* GaLiSSe (space group I2_12_12_1): HSE06 hybrid DFT (remark: doubtful: two programs disagree under PBEsol) shortest bond length from Ga to its first coordination sphere 2.299 Å
* Al3GaN4 (space group C2/m): r2SCAN meta-GGA shortest bond length from Ga to its first coordination sphere 2.071 Å, longest Ga–neighbour distance in the first coordination sphere 2.078 Å
* GaIn2ScN4 (space group C2/m): r2SCAN meta-GGA shortest bond length from Ga to its first coordination sphere 2.175 Å, longest Ga–neighbour distance in the first coordination sphere 2.223 Å
* InGaBi2S2 (space group Cm): r2SCAN+D3(BJ) shortest bond length from Ga to its first coordination sphere 2.365 Å, longest Ga–neighbour distance in the first coordination sphere 2.694 Å
* MgGaAlSeSTe2 (space group P1), +1.5% biaxial strain in the (010) plane: r2SCAN meta-GGA (remark: doubtful: two programs disagree under PBEsol) shortest bond length from Ga to its first coordination sphere 2.334 Å
* AlGa4As3N2 (space group C2): HSE06 hybrid DFT shortest bond length from Ga to its first coordination sphere 1.988 Å, longest Ga–neighbour distance in the first coordination sphere 2.032 Å
* GaCdCuS3 (space group Cm): r2SCAN meta-GGA shortest bond length from Ga to its first coordination sphere 2.247 Å, longest Ga–neighbour distance in the first coordination sphere 2.362 Å
* GaLaSe2 (space group P2_1): HSE06 hybrid DFT shortest bond length from Ga to its first coordination sphere 2.496 Å, longest Ga–neighbour distance in the first coordination sphere 3.288 Å